Simulation summary

Task: estimate the PBE0-D3(BJ)/SMD//B3LYP-D4 with no outer waters result for the aqueous conversion of [Ce(C3H3O4)(OH)(H2O)6]²⁺ (square antiprismatic, singlet, ligand bound by 1 carboxyl O, protonated at carboxyl O) to [Ce(C3H3O4)(OH)(H2O)6]²⁺ (tricapped trigonal prismatic, singlet, ligand bound by 2 carboxyl O, protonated at carboxyl O) (ligand, in any protonation state: malonate) (remark: not checked against measurements).
Answer: standard Gibbs energy change at 25 °C 10.2 kJ/mol

Task: estimate the LC-ωPBE-D3(BJ)/SMD//B3LYP-D4 with no outer waters result for the aqueous conversion of [Cu(C2H5O7P2)(OH)(H2O)2]²⁻ (square pyramidal, doublet, ligand bound by 2 phosphoryl O, protonated at alcohol O and phosphoryl O) to [Cu(C2H5O7P2)(OH)(H2O)]²⁻ (seesaw, doublet, ligand bound by 2 phosphoryl O, protonated at alcohol O and phosphoryl O) (balanced by liquid water; ligand, in any protonation state: 1-hydroxyethane-1,1-diphosphonate) (remark: not checked against measurements).
Answer: standard Gibbs energy change at 25 °C 1.7 kJ/mol

Q: What does PBE0-D3(BJ)/SMD//B3LYP-D4 with no outer waters give for the aqueous conversion of [La(NO3)(H2O)7]²⁺ (square antiprismatic, singlet, ligand bound by 1 O) to [La(NO3)(H2O)6]²⁺ (dodecahedral, singlet, ligand bound by 2 O) (balanced by liquid water; ligand, in any protonation state: nitrate) (remark: not checked against measurements)?
A: The standard Gibbs energy change at 25 °C is -7.0 kJ/mol.

Task: estimate the ωB97M-V/SMD//B3LYP-D4 with no outer waters result for the aqueous conversion of [Ru(OH)4(H2O)2]⁻ (octahedral, doublet) to [Ru(OH)4]⁻ (square planar, quartet) (balanced by liquid water) (remark: not checked against measurements).
Answer: standard Gibbs energy change at 25 °C -3.0 kJ/mol

Q: What does r²SCAN-D4/SMD//B3LYP-D4 with no outer waters give for the aqueous conversion of [Ge(C6H4O2)(OH)2(H2O)] (trigonal bipyramidal, singlet, ligand bound by 2 phenolic O) to [Ge(C6H4O2)(OH)2] (tetrahedral, singlet, ligand bound by 2 phenolic O) (balanced by liquid water; ligand, in any protonation state: catecholate) (remark: not checked against measurements)?
A: The standard Gibbs energy change at 25 °C is 14.0 kJ/mol.

Task: estimate the PBE0-D3(BJ)/SMD//B3LYP-D4 with no outer waters result for the aqueous conversion of [Fe(C2H7O7P2)(H2O)4]²⁺ (octahedral, sextet, ligand bound by 2 phosphoryl O, protonated at alcohol O and phosphoryl O ×3) to [Fe(C2H7O7P2)(H2O)5]²⁺ (octahedral, sextet, ligand bound by 1 phosphoryl O, protonated at alcohol O and phosphoryl O ×3) (balanced by liquid water; ligand, in any protonation state: 1-hydroxyethane-1,1-diphosphonate) (remark: not checked against measurements).
Answer: standard Gibbs energy change at 25 °C 4.8 kJ/mol

Q: What does r²SCAN-D4/SMD//B3LYP-D4 with no outer waters give for the aqueous conversion of [Zn(C3H10N2)(H2O)4]²⁺ (octahedral, singlet, ligand bound by 2 amine N) to [Zn(C3H10N2)(H2O)2]²⁺ (tetrahedral, singlet, ligand bound by 2 amine N) (balanced by liquid water; ligand, in any protonation state: 1,3-diaminopropane) (remark: not checked against measurements)?
A: The standard Gibbs energy change at 25 °C is 11.0 kJ/mol.

Q: What does r²SCAN-D4/SMD//B3LYP-D4 with no outer waters give for the aqueous conversion of [GeCl(H2O)2]⁺ (trigonal pyramidal, singlet) to [GeCl(H2O)3]⁺ (seesaw, singlet) (balanced by liquid water) (remark: not checked against measurements)?
A: The standard Gibbs energy change at 25 °C is 1.7 kJ/mol.

Q: What does PBE0-D3(BJ)/SMD//B3LYP-D4 with no outer waters give for the aqueous conversion of [Ga(HS)(H2O)5]²⁺ (octahedral, singlet) to [Ga(HS)(H2O)4]²⁺ (trigonal bipyramidal, singlet) (balanced by liquid water; ligand, in any protonation state: sulfide) (remark: not checked against measurements)?
A: The standard Gibbs energy change at 25 °C is 16.5 kJ/mol.

Task: estimate the LC-ωPBE-D3(BJ)/SMD//B3LYP-D4 with no outer waters result for the aqueous conversion of [FeCl3(H2O)2]⁻ (trigonal bipyramidal, quintet) to [FeCl3(H2O)3]⁻ (octahedral, quintet) (atom balance closed with H2O(liq)) (remark: not checked against measurements).
Answer: standard Gibbs energy change at 25 °C 25.6 kJ/mol

Q: What does r²SCAN-D4/SMD//B3LYP-D4 with no outer waters give for the aqueous conversion of [B(C2O4)(OH)(H2O)] (tetrahedral, singlet, ligand bound by 2 carboxyl O) to [B(C2HO4)(OH)2] (trigonal planar, singlet, ligand bound by 1 carboxyl O, protonated at carboxyl O) (balanced by liquid water; ligand, in any protonation state: oxalate) (remark: not checked against measurements)?
A: The standard Gibbs energy change at 25 °C is 9.7 kJ/mol.

Task: estimate the PBE0-D3(BJ)/SMD//B3LYP-D4 with no outer waters result for the aqueous conversion of [Ca(C2H4NO2)(H2O)5]⁺ (pentagonal bipyramidal, singlet, ligand bound by 2 carboxyl O) to [Ca(C2H4NO2)(H2O)6]⁺ (capped trigonal prismatic, singlet, ligand bound by 1 carboxyl O) (balanced by liquid water; ligand, in any protonation state: glycinate) (remark: not checked against measurements).
Answer: standard Gibbs energy change at 25 °C 0.4 kJ/mol